We ran LDA (VWN) on Ti2Ta3C5 in C2/m and found that its near-Fermi-level density of states (DOS, window half-width ≈ 0.2 eV) is 0.310 states/eV per atom. We ran DFT (LDA) on MgLu2Al in No. 225 and found that its near-Fermi-level density of states (DOS, window half-width ≈ 0.2 eV) is 0.589 states/eV per atom and its average Fermi velocity is 3.910 10⁵ m/s. We ran DFT (LDA) on SnZnS2 in No. 123 (remark: doubtful) and found that its near-Fermi-level density of states (DOS, window half-width ≈ 0.2 eV) is 0.322 states/eV per atom. We ran DFT (LDA) on Ga3PAsBi in No. 44 (in the In3PAsBi lattice) (remark: doubtful) and found that its near-Fermi-level density of states (DOS, window half-width ≈ 0.2 eV) is 0.097 states/eV per atom.